DFT results

- SrAu2Br8 (space group I422): r2SCAN+rVV10 nearest-neighbour bond length d(Au–Br) 2.46 Å, nearest-neighbour bond length d(Sr–Br) 3.16 Å
- La6IrGa2 (space group Amm2): DFT-r2SCAN nearest-neighbour bond length d(La–Ir) 3.01 Å, nearest-neighbour bond length d(La–Ga) 3.08 Å
- Tl2PtBr4Cl2 (space group C2/m): r2SCAN+rVV10 nearest-neighbour bond length d(Pt–Cl) 2.33 Å, nearest-neighbour bond length d(Pt–Br) 2.48 Å, nearest-neighbour bond length d(Tl–Cl) 3.31 Å
- Mn4Cu2Ga3 (space group P-6m2): DFT-r2SCAN nearest-neighbour bond length d(Cu–Ga) 2.44 Å, nearest-neighbour bond length d(Mn–Ga) 2.44 Å, smallest manganese–manganese separation d_min 2.67 Å